Computed values

* Au(111) on MoC(10−11) (tungsten carbide structure): r2SCAN+rVV10 ideal work of separation (W$_{sep}$) 2.96 J m⁻², work of adhesion (lesser of the work of separation and twice the metal surface energy) 2.45 J m⁻², contact angle (CA) 0 °, interfacial separation 2.22 Å
* Pm-3m RuAl(100) on P63/mmc BN(0001): r2SCAN+rVV10 (remark: this method failed a lab check: work of separation) separation work 1.23 J m⁻²
* trigonal Zr$_5$Te$_6$(10-11) on top of cubic Pd(100): r2SCAN+rVV10 separation work 2.54 J m⁻², shortest interatomic distance across the interface 2.46 Å, Φ(Zr$_5$Te$_6$) − Φ(Pd) -1.11 eV
* interface between AgMg(110) and Ta$_2$C(01−12): r2SCAN+rVV10 ideal work of separation (W$_{sep}$) 2.55 J m⁻², work of adhesion (lesser of the work of separation and twice the metal surface energy) 2.18 J m⁻², contact angle (CA) 0 °, interfacial separation 1.97 Å
* rhombohedral Al$_2$O$_3$(01-12) on top of rhombohedral MgCN$_2$(01-12): r2SCAN+rVV10 separation work 0.94 J m⁻², shortest interatomic distance across the interface 2.04 Å, interfacial dipole shift 1.04 eV
* tetragonal SnO$_2$(101) on top of orthorhombic Li$_2$PdO$_2$(001): r2SCAN+rVV10 separation work 1.38 J m⁻², shortest interatomic distance across the interface 1.81 Å, interfacial dipole shift 2.35 eV
* interface between CuZn(110) and AlF$_3$(11−20): r2SCAN+rVV10 (remark: this method failed a lab check: a work of adhesion's change between two substrates) ideal work of separation (W$_{sep}$) 0.28 J m⁻², work of adhesion (lesser of the work of separation and twice the metal surface energy) 0.28 J m⁻², contact angle (CA) 146 °
* P21212 Pd7Se4(100) on C2/c BiO2(100): r2SCAN+rVV10 (remark: this method failed a lab check: work of separation) separation work 1.02 J m⁻²
* P4/mmm TiAl(001) on P-3m1 PtTe2(0001): r2SCAN+rVV10 separation work 2.40 J m⁻², shortest interatomic distance across the interface 2.63 Å, Φ(TiAl) − Φ(PtTe$_2$) 0.21 eV
* cubic TmAu(100) on top of rhombohedral NiCl$_2$(0001): r2SCAN+rVV10 (remark: this method failed a lab check: work of separation) separation work 1.60 J m⁻²
* cubic Lu$_2$O$_3$(100) on top of tetragonal Ca$_4$P$_2$O(001): r2SCAN+rVV10 separation work 1.77 J m⁻², shortest interatomic distance across the interface 2.15 Å, interfacial dipole shift -1.30 eV
* cubic VH$_2$(111) on top of trigonal Mg$_3$Nb$_6$O$_{11}$(0001): r2SCAN+rVV10 (remark: this method failed a lab check: work of separation) separation work 1.19 J m⁻²
* I41/amd YSi2(103) on I41md NbP(103): r2SCAN+rVV10 separation work 1.97 J m⁻², shortest interatomic distance across the interface 2.30 Å, Φ(YSi$_2$) − Φ(NbP) -0.68 eV
* rhombohedral PdCoO$_2$(01-12) on top of rhombohedral CuRhO$_2$(10-11): r2SCAN+rVV10 (remark: this method failed a lab check: work of separation) separation work 1.74 J m⁻²
* I-4 Cu2ZnGeTe4(001) on Im-3 IrAs3(100): r2SCAN+rVV10 separation work 1.23 J m⁻², shortest interatomic distance across the interface 2.43 Å
* cubic CdS(110) on top of cubic Xe(110): r2SCAN+rVV10 separation work 0.23 J m⁻², shortest interatomic distance across the interface 3.46 Å, interfacial dipole shift 0.53 eV